First-principles data

According to r2SCAN, Ca3Cu4 (Cmcm) (remark: metallic, and in good metals electrons carry most of the heat) has a B/G of 2.39, a longitudinal sound velocity vL of 4.34 km s⁻¹, a transverse sound velocity of 2.25 km s⁻¹, a Debye sound velocity vD of 2.52 km s⁻¹, a characteristic Debye temperature Θ of 272 K and an amorphous limit of the lattice thermal conductivity of 0.65 W/m·K. At the r2SCAN level, MoCrCo2 (Fm-3m) shows a volume per atom of 12.6 Å³ per atom. At the r2SCAN level, NaBi2SbO6 (R3) shows an effective hole mass parallel to the ab plane of 5.2 m₀ and a mh* along c of 16 m₀. According to r2SCAN, Hg4CdF12 (I4/mmm) has an electronic density of states at the Fermi level N(EF) of 0.31 per eV per atom. According to HSE06, Zr2NbS6 (C2/m) has a largest absolute integrated magnetization in any Nb atomic sphere of 0.50 Bohr magnetons. According to r2SCAN, Sc5NpN6 (C2/m) has an electronic density of states at the Fermi level N(EF) of 0.18 per eV per atom. According to r2SCAN, YFeGa3 (Pm-3m) has an E_f of -0.41 eV per atom. According to r2SCAN, NbMoCr4 (F-43m) has a volume per atom of 13.3 Å³ per atom.